Computed values

compound & symmetry & case & method & remark & result & measured \\
\hline
Ta$_6$ZnGa$_2$Al$_3$ & C2 & - & DFT-PBEsol & - & formation enthalpy -0.18 eV per atom & - \\
ZrIrGe & P$\bar{6}$m2 & - & optB88-vdW & - & near-Fermi-level density of states (DOS, window half-width ≈ 0.2 eV) 0.692 states/eV per atom; ⟨v$_F$⟩ 4.132 10⁵ m/s & - \\
TiSnO & P3m1 & on the lattice of HfSnO & DFT-HSE06 & - & near-Fermi-level density of states (DOS, window half-width ≈ 0.2 eV) 0.476 states/eV per atom; ⟨v$_F$⟩ 4.926 10⁵ m/s & - \\
sphalerite-type cadmium selenide & - & -3% biaxial strain in the (110) plane & B3PW91 & - & theoretical minimum direct band gap 1.721 eV; strain energy 13.51 meV/atom; average in-plane stress (tensile positive) -2.331 GPa & unstrained CdSe (zincblende, F-43m): band gap 1.7 eV (300 K) \\
Sr2Cd4AlInSi2 & C2 & at 0.5 GPa & DFT-r2SCAN & - & a-axis lattice constant 6.334 angstrom; b lattice parameter 11.83 angstrom; c 6.320 angstrom; density 5.773 g/cm^3; mean NN distance 2.805 angstrom; minimum distance from In to its nearest neighbors 2.828 angstrom & - \\
Na$_3$HgF$_6$ & R3 & - & optPBE-vdW & - & formation enthalpy -2.24 eV per atom & - \\
HfTa3Cr8 & P-4m2 & - & DFT-r2SCAN & - & theoretical energy gap 0.00 eV & - \\
Zr$_2$NiGe & P2$_1$/m & - & N12 & - & theoretical energy gap 0.00 eV & - \\
YScO$_3$ (yttrium scandate) & Imma & - & r2SCAN0 & - & theoretical minimum direct band gap 6.362 eV & - \\
AuCrO$_2$ & P6$_3$/mmc & - & DFT-PBEsol & not the ground state & cell volume per atom 11.7 Å^3/atom & - \\
NaLi$_2$MoF$_6$ & R$\bar{3}$ & -1.5% uniaxial strain along [0001] & LC-ωPBE & - & maximum spin magnetic moment on a single atom 2.027 μ_B; strain energy 0.678 meV/atom; uniaxial stress (+ tensile, − compressive) -1.157 GPa & - \\
PbZn3Hg2S5Se & Cm & - & DFT-PBEsol & - & formation enthalpy -0.50 eV per atom & - \\